According to HSE06 on r2SCAN geometries, an O atom (bonded to 1 In and 2 Ga; 2.92 Å from the defect) at an O vacancy holding two H (charge +2; as one H on metal and a hydroxyl; the missing O was bonded to 1 In and 2 Ga; nearest metals Ga at 1.8 Å, In at 2.2 Å, Ga at 2.5 Å, Ga at 3.4 Å and Ga at 3.8 Å) in In-Ga-Zn oxide (amorphous, 2:3:1 metal atomic ratio) (remark: such values missed their lab check; a learned potential made the glass) has a NQCC C_Q for ¹⁷O of 6.09 MHz. According to HSE06 on r2SCAN geometries, an O atom (bonded to 1 In and 3 Zn; 1.71 Å from the defect) at interstitial H (charge +1; as a hydroxyl; nearest metals Zn at 2.4 Å, Zn at 2.4 Å, Zn at 2.5 Å, In at 2.7 Å and Zn at 2.7 Å) in amorphous InZnO_x (In/Zn = 1/5) (remark: such values missed their lab check; a learned potential made the glass) has a NQCC C_Q for ¹⁷O of -2.88 MHz. According to LAK on r2SCAN geometries, an O atom (bonded to 1 In and 2 Zn; 2.90 Å from the defect) at interstitial H (charge -1; as a hydroxyl; nearest metals In at 2.7 Å, Zn at 2.7 Å, Zn at 2.7 Å, Ga at 2.9 Å and Zn at 3.0 Å) in In-Ga-Zn oxide (amorphous, 2:1:2 metal atomic ratio) (remark: such values missed their lab check; a learned potential made the glass; metals trap two of the electrons, and in HSE06 such forms are almost never as stable as charge +1; includes a lasting rearrangement of the glass) has a NQCC C_Q for ¹⁷O of 5.30 MHz. At the r2SCAN with semicore states level, an O atom (bonded to 3 Ga and 1 Zn at 1.88 to 2.07 Å) in amorphous GaZnO_x (Ga/Zn = 5/1) (defect-free, quenched sample 5) (remark: such values missed their lab check; a learned potential made the glass) shows a NQCC C_Q for ¹⁷O of 2.31 MHz. According to r2SCAN, an O atom (bonded to 3 In and 1 Ga; 3.79 Å from the defect) at two interstitial H from a split H2 (charge 0; as one H on metal and a hydroxyl; the metals nearest to either H are Zn at 1.6 Å, Zn at 1.9 Å, Ga at 2.3 Å, Zn at 2.5 Å and In at 2.7 Å) in amorphous In-Ga-Zn oxide (In:Ga:Zn = 3:1:2) (remark: such values missed their lab check; a learned potential made the glass; includes a lasting rearrangement of the glass; the sign means little, as η is near 1) has a NQCC C_Q for ¹⁷O of -3.07 MHz and an electric field gradient asymmetry parameter of 0.94. According to HSE06 on r2SCAN geometries, an O atom (bonded to 3 In; 2.74 Å from the defect) at an O vacancy (charge +2; the missing O was bonded to 4 In; nearest metals In at 2.1 Å, In at 2.4 Å, In at 2.4 Å, In at 2.7 Å and In at 3.6 Å) in amorphous In-Ga-Zn oxide (In:Ga:Zn = 10:1:1) (remark: such values missed their lab check; a learned potential made the glass) has a NQCC C_Q for ¹⁷O of 4.33 MHz. At the LAK on r2SCAN geometries level, an O atom (bonded to 4 In at 2.07 to 2.36 Å) in amorphous InGaO_x (In/Ga = 3/1) (defect-free, quenched sample 8) (remark: such values missed their lab check; a learned potential made the glass) shows a NQCC C_Q for ¹⁷O of -1.44 MHz. According to r2SCAN with semicore states, an O atom (bonded to 2 Ga and 1 Zn at 1.82 to 2.02 Å) in In-Ga-Zn oxide (amorphous, 1:4:1 metal atomic ratio) (defect-free, quenched sample 7) (remark: such values missed their lab check; a learned potential made the glass) has a NQCC C_Q for ¹⁷O of 6.29 MHz. At the HSE06 on r2SCAN geometries level, an O atom (bonded to 1 In and 2 Ga; 2.38 Å from the defect) at interstitial H (charge -1; as a hydroxyl; nearest metals In at 2.6 Å, Ga at 2.6 Å, In at 2.6 Å, In at 2.6 Å and Ga at 2.9 Å) in In-Ga-Zn oxide (amorphous, 3:2:1 metal atomic ratio) (remark: such values missed their lab check; a learned potential made the glass; it may ionize in a larger cell; metals trap two of the electrons, and in HSE06 such forms are almost never as stable as charge +1) shows a NQCC C_Q for ¹⁷O of 4.13 MHz. At the r2SCAN level, an O atom (bonded to 2 In and 1 Zn; 3.53 Å from the defect) at an O vacancy (charge 0; the missing O was bonded to 1 Ga and 2 Zn; nearest metals Zn at 1.6 Å, Ga at 1.6 Å, Zn at 2.1 Å, Zn at 3.3 Å and Ga at 3.3 Å) in amorphous In-Ga-Zn oxide (In:Ga:Zn = 1:1:2) (remark: such values missed their lab check; a learned potential made the glass; includes a lasting rearrangement of the glass) shows a NQCC C_Q for ¹⁷O of 5.47 MHz and an electric field gradient asymmetry parameter of 0.47. According to HSE06 on r2SCAN geometries, an O atom (bonded to 3 Ga; 3.79 Å from the defect) at an O vacancy (charge 0; the missing O was bonded to 1 Ga and 2 Zn; nearest metals Ga at 1.5 Å, Zn at 1.8 Å, Zn at 2.1 Å, Ga at 2.8 Å and Ga at 3.3 Å) in amorphous GaZnO_x (Ga/Zn = 1/1) (remark: such values missed their lab check; a learned potential made the glass; the sign means little, as η is near 1) has a NQCC C_Q for ¹⁷O of -4.09 MHz. At the r2SCAN level, an O atom (neighbours In at 2.11 Å (which has 5 O), In at 2.12 Å (6 O), In at 2.13 Å (4 O); 2.41 Å from the defect) at an O vacancy (charge +2; the missing O was bonded to 4 In; nearest metals In at 2.4 Å, In at 2.4 Å, In at 2.6 Å, In at 2.7 Å and In at 3.6 Å) in amorphous In-Zn oxide (In:Zn = 5:1) (remark: such values missed their lab check; a learned potential made the glass; the sign means little, as η is near 1) shows a NQCC C_Q for ¹⁷O of -2.80 MHz and an electric field gradient asymmetry parameter of 0.86. At the r2SCAN level, an O atom (bonded to 4 In; 3.71 Å from the defect) at interstitial H (charge +1; as a hydroxyl; nearest metals In at 2.3 Å, Ga at 2.4 Å, Ga at 2.7 Å, In at 3.0 Å and In at 3.2 Å) in amorphous InGaO_x (In/Ga = 2/1) (remark: such values missed their lab check; a learned potential made the glass) shows a NQCC C_Q for ¹⁷O of -3.07 MHz and an electric field gradient asymmetry parameter of 0.64. At the LAK on r2SCAN geometries level, an O atom (bonded to 2 Ga and 1 Zn; 3.12 Å from the defect) at an O vacancy holding one H (charge -1; as H on metal; the missing O was bonded to 1 Ga and 3 Zn; nearest metals Zn at 1.3 Å, Ga at 1.7 Å, Zn at 2.0 Å, Zn at 2.1 Å and Zn at 3.2 Å) in amorphous GaZnO_x (Ga/Zn = 1/2) (remark: such values missed their lab check; a learned potential made the glass; it may ionize in a larger cell; metals trap two of the electrons, and in HSE06 such forms are almost never as stable as charge +1) shows a NQCC C_Q for ¹⁷O of -3.50 MHz. At the r2SCAN with semicore states level, an O atom (bonded to 2 In and 1 Ga at 1.82 to 2.10 Å) in amorphous InGaO_x (In/Ga = 1/1) (defect-free, quenched sample 8) (remark: such values missed their lab check; a learned potential made the glass) shows a NQCC C_Q for ¹⁷O of 4.65 MHz. At the HSE06 on r2SCAN geometries level, an O atom (neighbours Zn at 1.90 Å (which has 3 O), Zn at 1.95 Å (4 O), Zn at 1.98 Å (4 O), Zn at 2.04 Å (4 O); 2.84 Å from the defect) at interstitial H (charge -1; as H on metal; nearest metals Zn at 1.6 Å, Zn at 1.7 Å, Zn at 2.8 Å, Zn at 2.8 Å and Ga at 2.9 Å) in amorphous In-Ga-Zn oxide (In:Ga:Zn = 1:3:6) (remark: such values missed their lab check; a learned potential made the glass; usually not the lowest form at this charge; includes a lasting rearrangement of the glass; the sign means little, as η is near 1) shows a NQCC C_Q for ¹⁷O of -1.29 MHz and an electric field gradient asymmetry parameter of 0.94. At the LAK on r2SCAN geometries level, an O atom (bonded to 4 In; 3.65 Å from the defect) at interstitial H (charge -1; as H on metal; nearest metals In at 1.8 Å, In at 2.0 Å, In at 3.1 Å, In at 3.2 Å and In at 3.2 Å) in amorphous In2O3 (remark: such values missed their lab check; a learned potential made the glass; usually not the lowest form at this charge) shows a NQCC C_Q for ¹⁷O of 2.35 MHz. At the HSE06 on r2SCAN geometries level, an O atom (bonded to 3 Ga; 3.03 Å from the defect) at interstitial H (charge +1; as a hydroxyl; nearest metals Ga at 2.3 Å, Zn at 2.5 Å, Zn at 2.5 Å, Ga at 2.9 Å and Ga at 3.1 Å) in amorphous Ga-Zn oxide (Ga:Zn = 2:1) (remark: such values missed their lab check; a learned potential made the glass) shows a NQCC C_Q for ¹⁷O of 5.42 MHz. According to LAK on r2SCAN geometries, an O atom (bonded to 2 In and 1 Zn; to 2 In and 2 Zn without the defect; 3.45 Å from the defect) at an O vacancy (charge +2; the missing O was bonded to 3 In; nearest metals In at 2.1 Å, In at 2.5 Å, In at 2.8 Å, Zn at 3.0 Å and Zn at 3.3 Å) in amorphous InZnO_x (In/Zn = 2/1) (remark: such values missed their lab check; a learned potential made the glass; includes a lasting rearrangement of the glass) has a NQCC C_Q for ¹⁷O of 4.55 MHz. According to LAK on r2SCAN geometries, an O atom (bonded to 2 In and 2 Zn at 2.07 to 2.24 Å) in amorphous InZnO_x (In/Zn = 1/2) (defect-free, quenched sample 3) (remark: such values missed their lab check; a learned potential made the glass) has a NQCC C_Q for ¹⁷O of -1.66 MHz. At the r2SCAN level, an O atom (bonded to 3 Ga; 3.39 Å from the defect) at interstitial H (charge -1; as a hydroxyl; nearest metals Ga at 2.4 Å, Ga at 2.6 Å, Ga at 2.8 Å, Ga at 2.8 Å and Ga at 2.9 Å) in amorphous Ga2O3 (a-Ga2O3) (remark: such values missed their lab check; a learned potential made the glass; metals trap two of the electrons) shows a NQCC C_Q for ¹⁷O of 5.78 MHz and an electric field gradient asymmetry parameter of 0.61. According to LAK on r2SCAN geometries, an O atom (bonded to 3 Ga; 3.61 Å from the defect) at interstitial H (charge +1; as a hydroxyl; nearest metals Ga at 2.4 Å, Ga at 2.6 Å, Ga at 2.9 Å, Ga at 2.9 Å and In at 3.1 Å) in amorphous InGaO_x (In/Ga = 1/5) (remark: such values missed their lab check; a learned potential made the glass; includes a lasting rearrangement of the glass) has a NQCC C_Q for ¹⁷O of 3.65 MHz. According to LAK on r2SCAN geometries, an O atom (bonded to 2 Ga and 1 Zn; to 2 Ga and 2 Zn without the defect; 2.10 Å from the defect) at an O vacancy (charge 0; the missing O was bonded to 2 Ga and 2 Zn; nearest metals Zn at 1.5 Å, Ga at 1.5 Å, Zn at 2.3 Å, Ga at 2.3 Å and Ga at 3.5 Å) in In-Ga-Zn oxide (amorphous, 1:3:2 metal atomic ratio) (remark: such values missed their lab check; a learned potential made the glass) has a NQCC C_Q for ¹⁷O of 5.19 MHz. At the HSE06 on r2SCAN geometries level, an O atom (bonded to 1 Ga and 3 Zn; 3.29 Å from the defect) at interstitial H (charge +1; as a hydroxyl; nearest metals Zn at 2.3 Å, Ga at 2.6 Å, Ga at 2.7 Å, In at 2.9 Å and Zn at 2.9 Å) in In-Ga-Zn oxide (amorphous, 1:1:4 metal atomic ratio) (remark: such values missed their lab check; a learned potential made the glass) shows a NQCC C_Q for ¹⁷O of -3.35 MHz.